Q: What does HSE06 hybrid DFT give for NbPtGe(001) surface (Pnma) (15.0 Å thick film)?
A: The DOS within ~0.2 eV of EF is 0.415 states/eV per atom.

Task: estimate the SevenNet-l3i5 (machine-learned potential) result for ZrNbGa (P4/nmm).
Answer: formation enthalpy -0.39 eV per atom

Task: estimate the HSE06 hybrid DFT result for LaCoC(010) surface (P21/c) (9.3 Å thick film).
Answer: DOS within ~0.2 eV of EF 0.158 states/eV per atom

Q: What does r2SCAN meta-GGA give for Au (Im-3m)?
A: The unit-cell edge length a is 3.277 Å.

Q: What does PET-MAD-S 1.6 (machine-learned potential) give for a neutral Cd-on-Hg antisite defect (site 2 of 2) in Cd2Hg2Zn3Te7 (Cm) (42-atom supercell, referenced to the pure elements)?
A: The formation enthalpy is -0.75 eV.

Task: estimate the DFT (PBEsol) result for HfNbAg (P4/nmm).
Answer: average volume per atom 18.3 A^3/atom

Q: What does r2SCAN+SOC give for Ba4SrZn5(101) surface (P4/mmm) (11.6 Å thick film) (remark: doubtful)?
A: The DOS within ~0.2 eV of EF is 0.834 states/eV per atom.

Task: estimate the HSE06 hybrid DFT result for a neutral missing C atom (site 4 of 4) in Hf4Zr3C7 (R-3m) (42-atom supercell, referenced to the pure elements) (remark: doubtful: it includes the strain energy of another functional's geometry).
Answer: formation enthalpy 0.82 eV